Simulation summary

1. the reaction Si2H6* → 2 SiH3* on Si-terminated tetragonal WSi2(112) precovered with 9.6 CO per nm², 1.24 nm² cell: RPBE//rev-vdW-DF2 (remark: the surface itself rearranges; the layer rearranges into a lower form than its reference; an adsorbed state may be short-lived; the layer has a lower arrangement that the search missed; the saddle has no imaginary mode on a rigid slab; counts from the reactant's rearranged layer; the top may be too high, as its layer is in a higher form than the reactant's; the search may have missed a lower arrangement of the layer; may include a further rebuilding of the surface; the layer is metastable; DFT didn't follow the whole path; the reactant is unbound in this method, so this means little) intrinsic activation energy of the surface step, from the adsorbed reactant 2.20 eV
2. reaction Rh(MeCp)(chd)* → Rh(cyclo[C(CH2)CHCHCHCH])(chd)* + H* on Rh(211), chd: 1,3-cyclohexadiene: rev-vdW-DF2 (remark: this method missed its lab check; an adsorbate's ring lies on the surface, and has nearly left its metal) intrinsic activation energy of the surface step, from the adsorbed reactant 0.46 eV
3. the reaction Ir(C2H4)2(acac)* → Ir(C2H4)(acac)* + C2H4* on Ir(211) precovered with 2.2 Si per nm², 1.82 nm² cell, acac: acetylacetonate: optB88-vdW//rev-vdW-DF2 (remark: the same calculation in rev-vdW-DF2 missed its lab check on clean surfaces' barriers; an adsorbed state may be short-lived; only an estimate, as no saddle converged) intrinsic activation energy of the surface step, from the adsorbed reactant 0.65 eV
4. the reaction Cu(iPr-amd)* → Cu(CH3CH(CH2)NC(CH3)NCH(CH3)CH3)* + H* on Al-terminated θ-CuAl2(001) precovered with 1.1 iPr-amd per nm², 1.83 nm² cell, iPr-amd: N,N'-diisopropylacetamidinate: RPBE//rev-vdW-DF2 intrinsic activation energy of the surface step, from the adsorbed reactant 1.65 eV, E_a,app (from the gas-phase reactant) -0.53 eV, transition-state destabilisation relative to the clean surface, both energies referenced to the gas (positive = less stable) 0.75 eV
5. Al(CH3)2* → Al(CH3)* + CH3* step on Al-terminated D0₂₃ ZrAl3(110): RPBE//rev-vdW-DF2 intrinsic activation energy of the surface step, from the adsorbed reactant 0.00 eV
6. reaction Ni(iPr-dad)2* → Ni(CH3CH(CH3)NCHCHNC(CH3)CH3)(iPr-dad)* + H* on Ni/Si-terminated NiSi(111) precovered with 3.9 CH3 per nm², 1.54 nm² cell, iPr-dad: 1,4-diisopropyl-1,4-diazabutadiene: rev-vdW-DF2 (remark: this method missed its lab check on clean surfaces' barriers) intrinsic activation energy of the surface step, from the adsorbed reactant 0.68 eV
7. Mo(C6H6)2* → Mo(cyclo[CCHCHCHCHCH])(C6H6)* + H* on Mo(321) with 1.2 C6H6 per nm² adsorbed beforehand, simulation cell of 1.67 nm² in the surface plane: RPBE//rev-vdW-DF2 (remark: an adsorbate's ring lies on the surface, and has nearly left its metal; DFT didn't follow the whole path) intrinsic activation energy of the surface step, from the adsorbed reactant 0.67 eV
8. H loss from SiH3CH3* to give SiH2CH3* and H* on the Si-terminated (112) facet of tetragonal-phase MoSi2 already carrying 16.9 F adatoms per nm², simulation cell of 1.24 nm² in the surface plane: RPBE//rev-vdW-DF2 (remark: the surface itself rearranges; the layer has a lower arrangement that the search missed; the layer rearranges into a higher form than its reference, and a lower one may exist; may include a further rebuilding of the surface; only an estimate, as no saddle converged; the reactant is unbound in this method, so this means little) intrinsic activation energy of the surface step, from the adsorbed reactant 2.05 eV